First-principles data

compound  system  method  remark  result
amorphous SiO<sub>2</sub> with 4.1×10¹⁴ OH/cm²  reaction MoF6 → MoF5* + F* at a full inhibitor layer of butylphosphonic acid (bound by BuPO3H2 + OH* → PC4H10O3* + H2O; 3.4 per nm²), less one molecule per cell,, 1.45 nm² cell, gas at 10 Pa  transition-state theory on HSE06-D3(BJ)//r2SCAN+rVV10  not checked against measurements; an unconfirmed saddle; one patch of a glass that a learned potential made; the product can fall back, so it assumes a further step that takes 1 s; the slab has a lower form; with estimated vibrations  log10 of the site-normalized net reaction rate in s⁻¹ at 250 °C, with competing channels neglected -13.7; log10 of the site-normalized net reaction rate in s⁻¹ at 400 °C, with competing channels neglected -13.8; log10 of the site-normalized net reaction rate in s⁻¹ at 550 °C, with competing channels neglected -13.9
amorphous HfO2 with 6.7 OH per nm²  reaction O-H* + Hf(OtBu)4 → O-Hf(OtBu)3* + tBuOH (Hf(OtBu)4 = tetrakis(tert-butoxo)hafnium) at a full inhibitor layer of (dimethylamino)trimethylsilane (bound by SiMe3(NMe2) + H* → SiC3H9* + C2H7N; 2.5 per nm²), 1.19 nm² cell, gas at 10 Pa  transition-state theory on optB88-vdW//r2SCAN+rVV10  not checked against measurements; a surface atom is drawn up, over an unknown barrier; crowded by its periodic images; from a constrained structure, not a true saddle; one patch of a glass that a learned potential made; the top may be a constrained point on the way into the layer; with estimated vibrations  log10 of the site-normalized net reaction rate in s⁻¹ at 150 °C, with competing channels neglected -7.4; log10 of the site-normalized net reaction rate in s⁻¹ at 250 °C, with competing channels neglected -7.6; log10 of the site-normalized net reaction rate in s⁻¹ at 350 °C, with competing channels neglected -7.7
TiN (100), bare  reaction [C2H6N]* + MoCp2H2 → H* + [C2H6N]MoH(C5H5)2 (MoCp2H2 = bis(cyclopentadienyl)dihydridomolybdenum) at a full inhibitor layer of bis(dimethylamino)dimethylsilane (bound by SiMe2(NMe2)2 → SiC4H12N* + C2H6N*; 1.1 per nm²), 1.78 nm² cell, gas at 10 Pa  transition-state theory on rev-vdW-DF2//r2SCAN+rVV10  not checked against measurements; from a constrained structure, not a true saddle; its electronic state is in doubt; the true top may be higher; with estimated vibrations  log10 of the site-normalized net reaction rate in s⁻¹ at 150 °C, with competing channels neglected -28.6; log10 of the site-normalized net reaction rate in s⁻¹ at 250 °C, with competing channels neglected -23.3; log10 of the site-normalized net reaction rate in s⁻¹ at 350 °C, with competing channels neglected -19.6
Mo(110) (clean surface)  reaction MoOF4 → MoF4* + O*, 1.12 nm² cell, gas at 10 Pa  transition-state theory on r2SCAN+rVV10  this method missed its lab check on sticking probabilities; a higher saddle may lie on the way; a lower path may exist; a structure isn't fully relaxed; with estimated vibrations  log10 of the site-normalized net reaction rate in s⁻¹ at 150 °C, with competing channels neglected 4.3; log10 of the site-normalized net reaction rate in s⁻¹ at 250 °C, with competing channels neglected 4.2; log10 of the site-normalized net reaction rate in s⁻¹ at 350 °C, with competing channels neglected 4.2; log10 of the site-normalized net reaction rate in s⁻¹ at 450 °C, with competing channels neglected 4.2
amorphous Al2O3 with 7.2 OH per nm², carrying the product of MoCl5 → MoCl4* + Cl* (with one of the surface's O pulled off it and onto the Mo in the product's settled form, so that the unit has no bond to the surface)  reaction MoOCl4* + H2 → MoHOCl3* + HCl, 1.11 nm² cell, gas at 10 Pa  transition-state theory on rev-vdW-DF2//r2SCAN+rVV10  not checked against measurements; one patch of a glass that a learned potential made; the precursor's own reaction is doubtful; the slab has a lower form  log10 of the site-normalized net reaction rate in s⁻¹ at 150 °C, with competing channels neglected -10.0; log10 of the site-normalized net reaction rate in s⁻¹ at 250 °C, with competing channels neglected -7.2; log10 of the site-normalized net reaction rate in s⁻¹ at 350 °C, with competing channels neglected -5.5; log10 of the site-normalized net reaction rate in s⁻¹ at 450 °C, with competing channels neglected -4.3
NH<sub>2</sub>/NH-terminated amorphous Si<sub>3</sub>N<sub>4</sub> (4.3 NH<sub>2</sub>/nm², 4.3 NH/nm²)  reaction Mo(CO)6 → Mo(CO)5* + CO at a full inhibitor layer of pivalic acid (bound by tBuCOOH + NH2* → C5H9O2* + NH3; 3.4 per nm²), less one molecule per cell,, 1.16 nm² cell, gas at 10 Pa  transition-state theory on ωB97M-V//r2SCAN+rVV10  not checked against measurements; its edge-sharing tetrahedra may be unusually reactive; one patch of a glass that a learned potential made; the slab has a lower form; with estimated vibrations  log10 of the site-normalized net reaction rate in s⁻¹ at 150 °C, with competing channels neglected -11.8; log10 of the site-normalized net reaction rate in s⁻¹ at 250 °C, with competing channels neglected -9.6; log10 of the site-normalized net reaction rate in s⁻¹ at 350 °C, with competing channels neglected -8.1
W(110) (clean surface)  reaction Mo(PhEt)2 → C16H19Mo* + H* (by C-H scission; Mo(PhEt)2 = bis(ethylbenzene)molybdenum) at a full inhibitor layer of acetylacetone (enol) (bound by Hacac → C5H7O2* + ½ H2; 2.7 per nm²), less one molecule per cell,, 1.48 nm² cell, gas at 10 Pa  transition-state theory on optB88-vdW//r2SCAN+rVV10  not checked against measurements; assumes that the H is carried off; with estimated vibrations  log10 of the site-normalized net reaction rate in s⁻¹ at 150 °C, with competing channels neglected 4.2; log10 of the site-normalized net reaction rate in s⁻¹ at 250 °C, with competing channels neglected 4.1; log10 of the site-normalized net reaction rate in s⁻¹ at 350 °C, with competing channels neglected 4.1
Ru(0001) (clean surface)  reaction [C6H5N]H* + Ta(NtBu)(NMe2)3 → [C6H5N]Ta(NtBu)(NMe2)2* + HNMe2 (Ta(NtBu)(NMe2)3 = (tert-butylimido)tris(dimethylamido)tantalum) at a full inhibitor layer of aniline (bound by aniline → C6H6N* + ½ H2; 1.9 per nm²), 1.57 nm² cell, gas at 10 Pa  transition-state theory on rev-vdW-DF2//r2SCAN+rVV10  not checked against measurements; with estimated vibrations  log10 of the site-normalized net reaction rate in s⁻¹ at 150 °C, with competing channels neglected -4.0; log10 of the site-normalized net reaction rate in s⁻¹ at 250 °C, with competing channels neglected -4.6; log10 of the site-normalized net reaction rate in s⁻¹ at 350 °C, with competing channels neglected -4.9
amorphous TiO<sub>2</sub> with 4.1×10¹⁴ OH/cm²  reaction SiMe3(NMe2) → SiMe3* + NMe2* (SiMe3(NMe2) = (dimethylamino)trimethylsilane), 1.46 nm² cell, gas at 10 Pa  transition-state theory on ωB97M-V//r2SCAN+rVV10  r2SCAN+rVV10 missed its lab check on sticking probabilities; one patch of a glass that a learned potential made; the product can fall back, so it assumes a further step that takes 1 s; with estimated vibrations  log10 of the site-normalized net reaction rate in s⁻¹ at 150 °C, with competing channels neglected -1.5; log10 of the site-normalized net reaction rate in s⁻¹ at 250 °C, with competing channels neglected -3.9; log10 of the site-normalized net reaction rate in s⁻¹ at 350 °C, with competing channels neglected -5.7; log10 of the site-normalized net reaction rate in s⁻¹ at 450 °C, with competing channels neglected -6.9
bare Cu(111)  reaction [C6H4S]H* + RuO4 → [C6H4S]ORuO2(OH)* at a full inhibitor layer of benzenethiol (bound by PhSH → C6H5S* + ½ H2; 5.4 per nm²), 1.48 nm² cell, gas at 10 Pa  transition-state theory on rev-vdW-DF2//r2SCAN+rVV10  not checked against measurements; the adsorbed precursor is ionized, so this holds only at about one per cell; with estimated vibrations  log10 of the site-normalized net reaction rate in s⁻¹ at 150 °C, with competing channels neglected -1.4; log10 of the site-normalized net reaction rate in s⁻¹ at 250 °C, with competing channels neglected -1.1; log10 of the site-normalized net reaction rate in s⁻¹ at 350 °C, with competing channels neglected -1.7